DFT results

Calculations on HfSeS (P2/m) with HSE03 yield a calculated energy gap of 0.92 eV.
Calculations on a sheet of Mo4Se3STe4 with GLLB-SC yield a conduction-band effective mass of 0.62 m_e.
With PBEsol, we obtain for the (11-20) surface of ScAlO3 (R3c) (5.1 Å film) an EA of 2.83 eV.
Calculations on the (11-20) surface of Li2TaNbO6 (R-3) (10.4 Å film) with HSE06@PBE (remark: doubtful: the cells may differ in a second way, such as a distortion that only some of them made, so their differences needn't come from the stated change) yield a VBM depth below vacuum of 8.02 eV.